First-principles data

crystal; system; method; remark; bond length Al-C [Å]; shortest bond length Al-O (to the surface) [Å]; longest bond length Al-O (to the surface) [Å]; height above the adsorbate-free surface's top heavy atom [Å]
amorphous Ta2O5 with a surface OH density of 4.7 nm⁻²; "Al atom (in C2H5Al; bonded to C, and to 3 O of the surface) of the adsorbed product of the step O-H* + O-AlEt2* → (O)2AlEt* + C2H6 (earlier: AlEt3 monomer binds at O-H and loses Et as C2H6), at a coverage of 0.79/nm²"; r2SCAN+rVV10; "one small patch, and a learned potential made the glass; the surface is metastable, as it has a lower form; the product may have lower forms"; 1.95; 1.75; 1.89; -1.3